First-principles data

Calculations on the etch step HBr(g) → Br (on 1 Hf) + H (on 1 O) (HBr splitting its H-Br bond, starting over Hf and O) on hydroxylated m-HfO$_{2}$ (001) surface, bridging OH density 7.6 nm⁻² (A = 1.06 nm² per surface cell) with rev-vdW-DF2//r2SCAN+rVV10 (remark: not checked against measurements) yield a reaction energy from the separated reactants to the product of -1.39 eV.
Calculations on SiF$_{3}$* → SiF$_{2}$* + F* on Ir(111) with optB88-vdW//rev-vdW-DF2 (remark: not checked against measurements) yield a reaction energy at infinite separation of the adsorbed species of 1.20 eV.
Calculations on *WOCl$_{2}$ → *WCl$_{2}$ + *O on t-WSi$_{2}$(112) (tetragonal phase, Si-terminated) with RPBE//rev-vdW-DF2 (remark: this method puts whole depositions too far uphill; the surface itself rearranges) yield a reaction energy at infinite separation of the adsorbed species of -0.73 eV.
With HSE06-D3(BJ)//r2SCAN+rVV10 with a ωB97M-V cluster correction, we obtain for the etch step (*Si)3SiH + F(g) → (*Si)3Si• + HF(g) (F• taking H) on slab of Si(111) whose top-layer atoms are each capped with one H (1.15 nm² slab model) (remark: not checked against measurements) a ΣE(isolated products) − ΣE(isolated reactants) of -2.40 eV, a reaction energy ΔE$_{r}$ (free reactants to adsorbed products, desorption excluded) of -2.51 eV and a desorption energy E$_{des}$ of the volatile product of 0.11 eV.
Calculations on the reaction Ru(chd)(CO)3* → Ru(cyclo[CH2CHCHCHCHCH])(CO)3* + H* on Ru(0001) (chd: 1,3-cyclohexadiene) with optB88-vdW//rev-vdW-DF2 (remark: this method puts whole depositions too far uphill) yield a reaction energy at infinite separation of the adsorbed species of -0.27 eV.
Calculations on Si$_{3}$H$_{8}$* → SiH$_{3}$SiH$_{2}$SiH$_{2}$* + H* on Co/Si-terminated CoSi(100) with r2SCAN+rVV10//rev-vdW-DF2 (remark: not checked against measurements; an adsorbate has partly split; the slab's lower magnetic state isn't used) yield a reaction energy at infinite separation of the adsorbed species of -0.41 eV.
With r2SCAN on r2SCAN+rVV10 geometries, we obtain for the reaction Si-O + HF → Si-F + H-O of one molecule with one Si-O bond in borosilicate glass with four B to 15 Si (modelled as Si30B8O72) (lowest found in a search over such bonds) (remark: the same calculation in r2SCAN+rVV10 missed its lab check on reaction energies; the glass is a bond-switching model) an energy of the product minus that of the free molecule plus the empty glass of -0.92 eV.
With RPBE//rev-vdW-DF2, we obtain for Al(CH$_{3}$)$_{2}$F* → Al(CH$_{3}$)$_{2}$* + F* on Al/Ni-terminated NiAl(110) (remark: this method puts whole depositions too far uphill) a reaction energy at infinite separation of the adsorbed species of 0.50 eV.
Calculations on the reaction H2O* → OH* + H* on Rh(211) with optB88-vdW//rev-vdW-DF2 (remark: not checked against measurements) yield a reaction energy at infinite separation of the adsorbed species of -0.49 eV.
With RPBE//rev-vdW-DF2, we obtain for the reaction Cu(hfac)(cod)* + H* → Cu(cod)* + Hhfac* on Al-terminated θ-CuAl2(001) (Hhfac: hexafluoroacetylacetone (enol), cod: 1,5-cyclooctadiene, hfac: hexafluoroacetylacetonate) (remark: this method puts whole depositions too far uphill; a bond is so stretched that an adsorbate may be little more than its pieces) a reaction energy at infinite separation of the adsorbed species of -0.67 eV.
Calculations on the reaction HfCp(NMe2)3 → C11H22HfN3* + H* (by C-H scission; HfCp(NMe2)3 = (cyclopentadienyl)tris(dimethylamido)hafnium) at a full inhibitor layer of butanal (bound by butanal → C4H7O* + ½ H2; 4.0 per nm²) on bare W(110) (1.48 nm² cell) with optB88-vdW//r2SCAN+rVV10 (remark: not checked against measurements; a product has no bond to the surface, and might desorb) yield a reaction energy from the separated reactants to the adsorbed products of -0.20 eV.
With RPBE//rev-vdW-DF2, we obtain for *Mo(NH)F$_{4}$ → *MoF$_{4}$ + *NH on β-Mo$_{2}$N(001) (Mo/N-terminated) (remark: this method puts whole depositions too far uphill) a reaction energy at infinite separation of the adsorbed species of 0.13 eV.
With HSE06-D3(BJ)//r2SCAN+rVV10, we obtain for the reaction MeSH → SMe* + H* (by S-H scission; MeSH = methanethiol) on amorphous Al$_{2}$O$_{3}$ surface with an OH density of 7.2 nm⁻² (slab cell with a surface area of 1.11 nm²) (remark: not checked against measurements; one patch of a glass that a learned potential made; the slab has a lower form) a reaction energy from the separated reactants to the adsorbed products of -0.43 eV.
Calculations on SiI$_{2}$CH$_{3}$* dissociation to CH$_{3}$* + SiI$_{2}$* on Si-terminated TiSi$_{2}$ (C54) (111) with RPBE//rev-vdW-DF2 (remark: not checked against measurements) yield a reaction energy at infinite separation of the adsorbed species of 0.32 eV.
With r2SCAN+rVV10//rev-vdW-DF2, we obtain for the ring → chain transition of a C6 cluster adsorbed on the (321) face of Mo (chain-C6: a chain of bare carbon atoms, ring-C6: a ring of bare carbon atoms) (remark: not checked against measurements) a reaction energy at infinite separation of the adsorbed species of -1.69 eV.
With r2SCAN+rVV10//rev-vdW-DF2, we obtain for the reaction NbCp(CO)* → Nb(CO)* + (Cp)* on Si-terminated NbSi2(10-12) (remark: this method puts whole depositions too far uphill; the surface itself rearranges) a reaction energy at infinite separation of the adsorbed species of 1.43 eV.